DFT results

When orthorhombic C$_{10}$H$_{11}$Cl$_{4}$GaN$_{2}$ (Cmc2$_{1}$, No. 36) is calculated with r2SCAN+rVV10, the volume is 13 Å³ per atom.